crystal; space group; method; reflectance (450 nm) [%]; reflectance (550 nm) [%]; reflectance (633 nm) [%]; reflectance (650 nm) [%]
intermetallic CaIrAl; Pbcm; DFT-r2SCAN; 49; 52; 52; 52